LDA gives InGaS2 [P21/m] a CBM effective mass of 0.33 m_e.
GGA-PBEsol predicts that orthorhombic LaScO3 [Pnma] (-1.2% uniaxial strain along [010]) has a static dielectric constant κ of 30.6. As measured, unstrained LaScO3 (Pnma) has a static permittivity of 30 (298 K).
GGA-PBEsol predicts that TaNiCu₄ [F4̄3m] has a bulk elastic modulus of 202 GPa.
OFR2 predicts that Co2C [Pnnm] has a computed band gap Eg of 0.00 eV.
PET-OMat-S (machine-learned potential) predicts that VTiSi [P4/nmm] has a heat of formation of -0.40 eV/atom.
PET-OMAD-S+D3(BJ) (machine-learned potential) predicts that BiAlSe₃ [R3m] has a heat of formation of -0.55 eV/atom.
LDA predicts that CaGeTe₂ [R3̄m] (under 1 GPa) has a volume per atom of 27.3 Å³ per atom.
WC predicts that Cr2Ru5Ir [I4/mmm] (remark: not the ground state; doubtful: it includes the strain energy of another functional's geometry) has a CrIr₃–CrRu₃ mixing energy (Pm3̄m endmembers as reference) of -17.09 meV/atom.